Calculated properties

Crystal, System, Theory, Remark, Result
amorphous SiO₂ with 4.1 OH/nm², "band of the antisymmetric deformation of CH3 bonded to Si (6 modes per cell) at the reacting site after the step O-H* + SiMe3Cl → O-SiMe3* + HCl, cell area 1.5 nm²", rev-vdW-DF2, "such values missed their lab check in r2SCAN+rVV10; one small patch, and a learned potential made the glass; the product may have lower forms", intensity-weighted band center in the harmonic approximation 1415 1/cm
Si(110) covered with hydrogen except at the reacting site, "band of the Si-H stretch of SiH bonded to three Si (one mode per cell) at the reacting site after the step NH3(g) → NH2* + H* (at two bonded surface atoms (bare Si and bare Si)), cell area 1.3 nm²", PBEsol, the product may have lower forms, harmonic wavenumber 2081 1/cm